Crystal & Space group & Method & Result \\
\hline
Cu3TeS3Br & No. 160 & r²SCAN & energy separation between the two highest valence bands 0.00 eV \\
YMg2Ag3 & No. 123 & r²SCAN & reflectance at 450 nm 54 %; reflectance at 550 nm 67 %; reflectance at 633 nm 71 %; reflectance at 650 nm 72 % \\
LaNiIrSn2 & No. 129 & r²SCAN & interband contribution to ε2 at 0.5 eV 59; interband contribution to ε2 at 0.75 eV 29; interband contribution to ε2 at 1 eV 22; interband contribution to ε2 at 1.25 eV 19; interband contribution to ε2 at 1.5 eV 20; interband contribution to ε2 at 2 eV 19 \\
MgTiPt & No. 164 & r²SCAN & worst-axis ρ0λ 28.9 ×10⁻¹⁶ Ω m² \\
SrCuTeF & No. 129 & r²SCAN & average electron effective mass 0.35 m0 \\
Y4Al2O & No. 139 & r²SCAN & worst-axis ρ0λ 63.3 ×10⁻¹⁶ Ω m² \\
PbTeO4 & No. 15 & HSE & theoretical bandgap 3.17 eV \\
PrAgOSe & No. 129 & r²SCAN & formation energy -2.11 eV per atom \\
CsTl2PaBr8 & No. 10 & r²SCAN+rVV10 & hole effective mass along the b axis 2.6 m0; hole eff. mass (19° from ab-plane normal) 3.6 m0; hole band mass in a direction inclined at 19° to [100] 18 m0 \\
LaRhGa2 & P21/m & r²SCAN & interband contribution to ε2 at 0.5 eV 63; interband contribution to ε2 at 0.75 eV 35; interband contribution to ε2 at 1 eV 26; interband contribution to ε2 at 1.25 eV 23; interband contribution to ε2 at 1.5 eV 23; interband contribution to ε2 at 2 eV 21 \\
CaRh3Sn2 & No. 183 & r²SCAN & zz component of the Sn electric-field-gradient tensor in its principal axis system -19.0 ×10²¹ V/m²; EFG asymmetry parameter η at the Sn site 0.00 \\
hexagonal TlNiF3 & P63/mmc & r²SCAN+U & in-plane electron effective mass m*ab 1.5 m0; conduction-band effective mass along c 1.8 m0 \\
CaAgScTe3 & C2/m & r²SCAN+rVV10 & conduction-band effective mass along c 0.35 m0; electron effective mass along [010] 0.36 m0; effective mass of electrons normal to the (100) plane 1.2 m0 \\
Cs2BaCeF8 & No. 119 & r²SCAN & r2SCAN gap without SOC 2.92 eV \\
TlBaIO6 & No. 163 & r²SCAN & average electron effective mass 0.50 m0 \\
BaSrAuIn & No. 38 & r²SCAN & number of electrons in occupied 5p states per Ba atom 6.0; barycentre of the filled part of the Ba 5p band referenced to the Fermi energy -14.16 eV; number of electrons in occupied 5d states per Au atom 9.8; barycentre of the filled part of the Au 5d band referenced to the Fermi energy -4.51 eV; number of electrons in occupied 5s states per In atom 1.7; barycentre of the filled part of the In 5s band referenced to the Fermi energy -5.29 eV \\